Simulation summary

formula; space group; functional; remark; ΔE_mix vs. Fd-3m LaRu2 and Fd-3m LaAl2 [meV/atom]
LaAlRu; Imma; GGA-PBE; doubtful: the cell and its end members may not have kept one structure; -140.8